Compound & System & Theory & Remark & Result \\
\hline
reaction Cu(hfac)2* → Cu(hfac)* + hfac* on Al-terminated θ-CuAl2(001) precovered with 3.8 CH3 per nm² & 1.83 nm² cell, hfac: hexafluoroacetylacetonate & harmonic transition-state theory on optB88-vdW//rev-vdW-DF2 & the same calculation in rev-vdW-DF2 missed its lab check on clean surfaces' barriers; the saddle has no imaginary mode on a rigid slab; the surface itself rearranges; the search may have missed a lower arrangement of the layer; may be too fast, as any rise to the separated fragments isn't counted & log10 of the reactive uptake coefficient at 300 °C, excluding site blocking by the layer 0.0 \\
MoCl$_{5}$* dissociation to MoCl$_{4}$* + Cl* on Cl/Mo(110) with an initial coverage of 8.0 Cl atoms/nm² & 1.12 nm² surface supercell & harmonic transition-state theory on RPBE//rev-vdW-DF2 & the barrier may be too high, as the path starts above the reactants' lowest state; the layer rearranges into a higher form than its reference, and a lower one may exist; the barrier may be too low, as DFT didn't follow the whole path; any barrier to entering the layer is left out & log10 of the reactive uptake coefficient at 300 °C, excluding site blocking by the layer -23.6 \\
elementary step RhCl(PF₃)₂* → Rh(PF₃)₂* + Cl* on NH-covered Rh(111) with 3.8 preadsorbed NH per nm² & 1.57 nm² cell & harmonic transition-state theory on rev-vdW-DF2 & this method missed its lab check on clean surfaces' barriers; may be too fast, as any rise to the separated fragments isn't counted & log10 of the reactive uptake coefficient at 300 °C, excluding site blocking by the layer 0.0 \\
the reaction BH2OH* → BHOH* + H* on Ru(0001) & - & harmonic transition-state theory on RPBE//rev-vdW-DF2 & - & log10 of the reactive sticking probability at 300 °C 0.0 \\
elementary step CH$_{3}$OH* → CH$_{2}$OH* + H* on F-covered Ir(111) with 3.9 preadsorbed F atoms per nm² & 1.03 nm² surface supercell & harmonic transition-state theory on rev-vdW-DF2 & this method missed its lab check on clean surfaces' barriers; any barrier to entering the layer is left out & log10 of the reactive uptake coefficient at 300 °C, excluding site blocking by the layer 0.0 \\
the reaction H2O* → OH* + H* on Si-terminated CoSi2(111) precovered with 5.4 SiCl per nm² & 1.12 nm² cell & harmonic transition-state theory on optB88-vdW//rev-vdW-DF2 & the same calculation in rev-vdW-DF2 missed its lab check on clean surfaces' barriers; any barrier to entering the layer is left out & log10 of the reactive uptake coefficient at 300 °C, excluding site blocking by the layer -1.7 \\